Computed values

| formula | space group | theory | electron effective mass at 8° from [110] [m_0] | electron effective mass at 22° from [1−10] [m_0] | electron effective mass me* at 18° from the (001) normal [m_0] |
|---|---|---|---|---|---|
| C18H24O2 | P-1 | r2SCAN+rVV10 | 1.7 | 4.6 | 7.0 |